First-principles data

| Crystal | Symmetry | Theory | Result | lab value |
|---|---|---|---|---|
| A15 Cr$_3$Ru | - | r²SCAN | crystal density 8.854 g/cm3; average nearest-neighbor distance 2.360 Å; cell parameter a 4.586 Å; average distance from the Ru site to its 12 nearest neighbors 2.563 Å | a = 4.673 Å (A15) |
| TiNb11 | Immm | BLYP | calculated bandgap 0.00 eV | - |
| IrSeF | P3m1 | PET-MAD-S 1.6+D3(BJ) (machine-learned potential) | cell volume per atom 16.7 Å³/atom | - |
| TiSiC$_2$ | R3m, rhombohedral | LDA | calculated bandgap 1.21 eV | - |